DFT results

According to LAK, Si on Ti's site in a stack of monoclinic HfO2(010) between TiN(001) electrodes with 7.5 more O per nm² (at interface 1 in the electrode's terminating plane, bound to 5 N + 1 O, defect density 9.4×10¹³ per cm²) (remark: one site in one model; another form of the defect shifts it differently; only its sign was checked against measurements) has a shift of the electron barrier (positive if the effective work function rises) of -0.04 eV.
At the DFT-r2SCAN level, Cl on N's site in a stack of amorphous HfO2 and amorphous SiO2 between TiN(001) electrodes with 1.7 more O per nm² (in the electrode's outer plane at interface 1 (with the amorphous HfO2), at a site bonded to 5 Ti, 8.6×10¹³ per cm²) (remark: one site in one model; only its sign was checked against measurements) shows a shift of the electron barrier (positive if the effective work function rises) of -0.11 eV.